| compound | space group | system | functional | remark | result |
|---|---|---|---|---|---|
| hafnium zirconate (HfZrO4) | No. 7 | H(i)-Y(Zr), polar orthorhombic phase, Hf and Zr in alternate (001) planes, charge -2, atom: Y with 7 O at 2.22 to 2.44 Å and 1 H at 2.39 Å, part of the defect | PBEsol ΔSCF on r2SCAN geometries | such values missed their lab check, which had only other elements | Y 3d BE shift referenced to the yttrium-on-hafnium defect with charge -1 0.11 eV |
| freestanding (001)-oriented ZrO2 thin film 6 cation layers thick, cut from the ferroelectric orthorhombic Pca2_1 phase | - | polar along c, added OH⁻/H⁺ ion pairs at 1 per 27 Å² cell, anion on the positive face and cation on the negative | one-shot HSE06 on r2SCAN+rVV10 orbitals and geometries | not checked against measurements; rough, as the bare film leaves this phase | ΔE per surface charge pair added by H2O uptake, vs. the bare slab (negative if favorable) -0.334 eV |
| bixbyite diindium trioxide | - | Pd(In), In site type: 6 × O at mean 2.18 Å, spin polarization 0 μB at q = +1 and 1 μB at q = 0 | DD-r2SCAN | such values missed their lab check | E_rel (q = +1, from the q = 0 geometry) 1.26 eV; dimensionless Huang–Rhys coupling constant S for the defect relaxing in charge state +1 from its charge 0 geometry 25; 1D effective phonon energy ħΩ, charge +1, +1/0 CCD 48 meV; E_rel (q = 0, from the q = +1 geometry) 1.27 eV; dimensionless Huang–Rhys coupling constant S for the defect relaxing in charge state 0 from its charge +1 geometry 30; 1D effective phonon energy ħΩ, charge 0, +1/0 CCD 39 meV |
| dmap adsorbed on Al/Ni-terminated NiAl(110) precovered with 5.3 Al(CH3) per nm² | - | 0.94 nm² cell, dmap: 1-dimethylamino-2-propoxide | rev-vdW-DF2 | an adsorbed state may be short-lived | shortest O-Al distance (adsorbate O, surface Al) 1.94 Å; shortest O-Ni distance (adsorbate O, surface Ni) 2.19 Å; longest C–C bond in the adsorbed species 1.53 Å; intramolecular C–O bond length of the adsorbed species 1.47 Å; intramolecular C–N bond length of the adsorbed species 1.46 Å |
| gallium monophosphide (GaP) | - | Vac(P)-Mg(Ga), charge -3, spin 1/2, about Cs symmetry, nucleus: P with 4 Ga at 2.33 to 2.43 Å, 2.43 Å from the atom with the most spin, mean of 2 alike | r2SCAN on HSE06 geometries | the isotropic part lacks core polarization | ³¹P Fermi contact hyperfine constant 66.2 MHz; dipolar ³¹P hyperfine coupling T (A∥ = A_iso + 2T) 7.11 MHz |
| hydroxylated (0001) surface of α-Al2O3 with a bridging OH density of 15.3 nm⁻² | - | C atom (in a molecule with no bond to the surface; bonded to 3 H and N; one of 10 alike) of intact adsorbed Ta(NMe2)5, surface coverage 0.73 nm⁻² | PBEsol ΔSCF on r2SCAN+rVV10 geometries | its lab check passed, but had no case like this | EB(C 1s) (adsorbate-free surface E_vac = 0, calibrated to one experimental line) 289.81 eV |
| amorphous Ga-Zn oxide (Ga:Zn = 1:2) | - | O atom (bonded to 2 Ga and 1 Zn; 3.70 Å from the defect) at an O vacancy holding two H (charge +2; as one H on metal and a hydroxyl; the missing O was bonded to 1 Ga and 3 Zn; nearest metals Zn at 1.7 Å, Zn at 2.0 Å, Zn at 2.9 Å, Ga at 3.0 Å and Zn at 3.1 Å) | LAK on r2SCAN geometries | such values missed their lab check; a learned potential made the glass; includes a lasting rearrangement of the glass | ¹⁷O QCC (C_Q) 4.65 MHz |
| iodine adatom on iodine-precovered iridium (111) (4.8 × 10¹⁴ preadsorbed atoms/cm²) | - | in-plane cell area 1.03 nm² | RPBE//rev-vdW-DF2 | the same calculation in rev-vdW-DF2 missed its lab check on clean surfaces | adsorption energy (negative values indicate binding) -1.48 eV; adsorption energy penalty vs. the clean surface (positive = weaker binding) 0.89 eV |
| α-cristobalite SiO2(101) surface with 4.9 single silanol groups per nm² | - | band of the O-H stretch of weakly hydrogen-bonded OH bonded to Si (the higher in wavenumber of 2 such; 2 modes per cell) at the reacting site after the step Sn-O-H* + HfCl4 → Sn-O-HfCl3* + HCl (earlier: SnCl4 binds at O-H and loses Cl as HCl, then H2O replaces the grafted group's Cl with OH, releasing HCl (three times)), in-plane cell area of 1.6 nm² | GGA-PBEsol | such values missed their lab check in r2SCAN+rVV10; the product may have lower forms | intensity-weighted mean harmonic frequency 3599 cm-1 |
| hydroxylated monoclinic HfO2(-111), with 2.3 terminal OH and 2.3 bridging OH per nm² | - | band of the bend of OH bonded to two Hf (the higher in wavenumber of 2 such; one mode per cell) at the reacting site before the step OH* + MeSO3H → O3SMe* + H2O, 1.3 nm² cell | rev-vdW-DF2 | not checked against measurements | IR intensity per cell with the field normal to the surface 0.2 km/mol |
| rearranged form of amorphous InGaZnO4 with OH, after adsorbing 6.9 HCl per nm² | - | removal of one surface atom as H2O(g), 1.16 nm² cell | RPBE//r2SCAN+rVV10 | not checked against measurements; a rebuilt layer, which a real surface needn't reach; an upper bound; one patch of a glass that a learned potential made | energy required for removal at the least strongly held site found, any ligands being taken from the surface 0.33 eV |
| amorphous In-Zn-O with In:Zn = 2:1 | - | O atom (bonded to 4 In; 3.34 Å from the defect) at interstitial H (charge -1; as a hydroxyl; nearest metals In at 2.2 Å, In at 2.5 Å, Zn at 2.5 Å, In at 2.9 Å and Zn at 3.2 Å) | HSE06 on r2SCAN geometries | such values missed their lab check; a learned potential made the glass; it may ionize in a larger cell; metals trap two of the electrons, and in HSE06 such forms are almost never as stable as charge +1 | ¹⁷O QCC (C_Q) 1.65 MHz |
| 4H-SiC | P63mc | W on C's site, 4H polytype, hexagonal (h) C site, charge +3, 1 unpaired electron, W relaxed off the site, like an interstitial beside a vacancy, no free-carrier scattering, 1e20 defects/cm³ | HSE06 (partly with r2SCAN force constants) + T-matrix and Boltzmann transport | the same calculation in r2SCAN missed its lab check on dopants that give free carriers; leaves out scattering by the defect's spin or reorientation; from a small supercell, whose images affect the defect strongly | average phonon-defect relaxation rate 1/τ at 2 THz, mass mismatch only 4.3 ns⁻¹; average phonon-defect relaxation rate 1/τ at 3 THz, mass mismatch only 52 ns⁻¹; average phonon-defect relaxation rate 1/τ at 4 THz, mass mismatch only 690 ns⁻¹; average phonon-defect relaxation rate 1/τ at 6 THz, mass mismatch only 140 ns⁻¹; average phonon-defect relaxation rate 1/τ at 8 THz, mass mismatch only 64 ns⁻¹; average phonon-defect relaxation rate 1/τ at 12 THz, mass mismatch only 79 ns⁻¹ |
| amorphous In-Ga-O with In:Ga = 2:1 | - | Ga atom (bonded to 5 O; 3.53 Å from the defect) at an O vacancy (charge 0; the missing O was bonded to 2 In and 1 Ga; nearest metals In at 1.7 Å, Ga at 1.9 Å, In at 2.4 Å, In at 3.4 Å and In at 3.4 Å) | LAK on r2SCAN geometries | such values missed their lab check; a learned potential made the glass; it may ionize in a larger cell | ⁷¹Ga quadrupolar coupling constant C_Q 14.5 MHz |
| reaction Co(acac)3* → Co(acac)2* + acac* on Si-terminated CoSi2(111) precovered with 6.1 H per nm² | - | 1.49 nm² cell, acac: acetylacetonate | RPBE//rev-vdW-DF2 | DFT didn't follow the whole path | ETS relative to the gas-phase reactant 2.10 eV |
| decomposition of adsorbed HCOOH to adsorbed HCO and adsorbed OH on Ru(10-15) with 8.9 preadsorbed O atoms per nm² | - | in-plane cell area 1.35 nm² | harmonic transition-state theory on r2SCAN+rVV10//rev-vdW-DF2 | the same calculation in rev-vdW-DF2 missed its lab check on clean surfaces' barriers; the layer rearranges into a higher form than its reference, and a lower one may exist; the barrier may be too high, as the path starts above the reactants' lowest state; the search may have missed a lower arrangement of the layer | log10 of the reverse rate constant in s⁻¹ at 300 °C, per site at unit coverages 3.1 |
| columbium (Nb) | No. 229 | Pd(i) | r²SCAN | not checked against measurements | dissolution energy of Pd, referenced to bulk Pd 2.35 eV |
| a-In–Ga–Zn–O with cation ratio In:Ga:Zn = 3:1:2 | - | Ga atom (bonded to 4 O; 3.66 Å from the defect) at an O vacancy holding one H (charge +1; as H on metal; the missing O was bonded to 1 In and 2 Zn; nearest metals Zn at 1.9 Å, Zn at 2.0 Å, In at 2.1 Å, In at 3.3 Å and Ga at 3.4 Å) | r²SCAN | such values missed their lab check; a learned potential made the glass | ⁷¹Ga quadrupolar coupling constant C_Q -10.2 MHz; asymmetry parameter of the nuclear quadrupole interaction 0.86 |
| aqueous oxidation of the Si-Si bond of SiF3-SiH2CH3 (a cluster model of carbon-doped silicon) by H2O2 | - | 1 M etchant, +3 explicit H2O, multi-step oxidation | LC-ωPBE-D3(BJ)/SMD//B3LYP-D4 | this method missed its lab check | Gibbs free energy barrier at 25 °C (largest rise from the reactants or any preceding minimum) 86.9 kJ mol⁻¹; log10 of the pseudo-first-order Eyring rate constant per bond in s⁻¹ at 25 °C and 1 mol/L etchant -2.4 |
| aluminium nitride (AlN) | - | Ni(Al), charge state -1, 2 unpaired electrons, free-carrier scattering neglected, defect concentration 1 × 10²⁰ cm⁻³, directionally averaged | PBEsol (partly with r2SCAN force constants) + T-matrix and Boltzmann transport | the same calculation in r2SCAN missed its lab check on dopants that give free carriers; the defect's scattering is probably a little low; leaves out scattering by the defect's spin or reorientation; from a small supercell, whose images affect the defect strongly; sensitive to a small gap between the defect's levels | lattice thermal conductivity κL at 200 K 168 W/(m·K); lattice thermal conductivity κL at 400 K 97.1 W/(m·K); lattice thermal conductivity κL at 600 K 70.3 W/(m·K) |
| polar orthorhombic (Pca21) Hf0.5Zr0.5O2 with Ba on 3.12% of the cation sites and compensating vacancies on 1.56% of the O sites | - | +1% biaxial strain relative to the polar phase's (001) plane, lowest-energy orientation for this phase, one Zr16Hf15BaO63 SQS cell | r2SCAN+rVV10 | - | V per cation 34.06 Å3; in-plane film stress, averaged over the two in-plane directions (tensile > 0) 1.9 GPa |
| indium monophosphide (InP) | - | Vac(P)-Si(In), charge state 0 | r²SCAN | the vacancy's electrons may be shared out unevenly | q_Bader(P) averaged over 2 atoms 4.2 Å from the defect center -0.81 e; q_Bader(In) averaged over 3 atoms 4.3 Å from the defect center 0.82 e; q_Bader(P) averaged over 2 atoms 4.3 Å from the defect center -0.81 e |
| NH3 adsorbed on the Mo(110) surface precovered with 3.6 × 10^14 PF3/cm² | - | in-plane cell area 1.12 nm² | rev-vdW-DF2 | this method missed its lab check on clean surfaces | adsorption energy (negative values indicate binding) -1.46 eV; adsorption energy penalty vs. the clean surface (positive = weaker binding) -0.35 eV |
| reaction Si(SiH3)(OH)2-SiH3 + F⁻ (Si-Si cleavage, aqueous, Si cluster model) | - | associative path, 1 extra explicit water, 1 M etchant | DLPNO-CCSD(T)/CBS//B3LYP-D4 plus ωB97M-V/SMD solvation | this method missed its lab check; with so few waters the separated reactants lie too high, so the etchant seems too reactive | Gibbs free energy of the reactant complex relative to the separated reactants at 25 °C -13.0 kJ mol⁻¹; Gibbs energy of activation Δ‡G for TS1 measured from the isolated reactants (formation of the Si-F bond, 25 °C) 8.6 kJ mol⁻¹; Gibbs free energy of the first intermediate (adduct) relative to the separated reactants at 25 °C -10.0 kJ mol⁻¹; ΔG‡ of TS2 (Si–Si scission, 25 °C) measured from the separated reactants -7.2 kJ mol⁻¹; Gibbs energy of the 2nd intermediate with respect to the infinitely separated reactants at 25 °C (bond ruptured, new group attached to the centre) -14.3 kJ mol⁻¹; ΔG(separated reactants → H-transfer TS3) at 25 °C -8.0 kJ mol⁻¹ |